Simulation summary

compound; space group; case; theory; result
Sc2FeZn4Ge2; I4/mmm, tetragonal; fixed Sc2FeAl4Ge2 cell; r2SCAN; magnetic moment 0.26 μB per atom
CoNi2Pt3Al6; Pm, monoclinic; fixed CoNi2Cu3Al6 cell; PBEsol+DMFT; "largest lasting moment of a d shell in the paramagnet 0.361 μB; largest instantaneous moment of a d shell 1.339 μB; mass enhancement of the quasiparticles 1.293"